Calculated properties

formula & system & theory & remark & result \\
\hline
bare monoclinic HfO$_{2}$(-111) slab & one impact of a neutral 5 eV H atom, incidence: normal, impact parameters: 0.80 Å (O, 1.2 Å deep) and 1.59 Å (Hf, 1.2 Å deep), slab temperature: 0 K, depth origin: topmost host atom, positive downward & r²SCAN molecular dynamics & the total energy wasn't well conserved; one trajectory, not a mean & potential energy change ΔV at 235.2 fs along the trajectory 2.22 eV \\
Si(111) fully capped with H on top Si sites, 7.8 nm⁻² of which have been exchanged for F & one impact of a neutral 25 eV Ar atom, normal incidence at 0 K, aimed 0.1 Å off the highest Si, the path missing an F 1.6 Å above the top by 0.10 Å and a top-level Si by 0.10 Å, z measured downward from the host's highest atom, negative above it & r²SCAN molecular dynamics & one trajectory, not a mean & potential energy change ΔV at 1.2 fs along the trajectory -0.01 eV; potential energy change ΔV at 7.1 fs along the trajectory 0.14 eV; potential energy change ΔV at 13 fs along the trajectory 2.00 eV; potential energy change ΔV at 20.5 fs along the trajectory 11.25 eV; potential energy change ΔV at 21.9 fs along the trajectory 12.26 eV; potential energy change ΔV at 51.2 fs along the trajectory 7.06 eV \\
(111) surface of copper, initially bare, with 1.5 sulfur atoms added per square nanometer & recoil ejection of S from the surface, PKA: outermost S with 3 S–Cu bonds to the surface, E$_{PKA}$ = 5.005 eV, direction: outward normal, cell: 0.66 nm², temperature: 0 K, one trajectory & r²SCAN molecular dynamics & - & potential energy change ΔV at 9.82 fs along the trajectory 1.05 eV; potential energy change ΔV at 22.25 fs along the trajectory 2.71 eV; potential energy change ΔV at 39.49 fs along the trajectory 3.65 eV; potential energy change ΔV at 63.18 fs along the trajectory 4.29 eV; potential energy change ΔV at 92.91 fs along the trajectory 4.66 eV \\